| Crystal | Symmetry | System | Theory | Work function [eV] |
|---|---|---|---|---|
| AlCu3 (0001) | P63/mmc, no. 194 | 8.4 Å slab | HSE06 | 4.8 |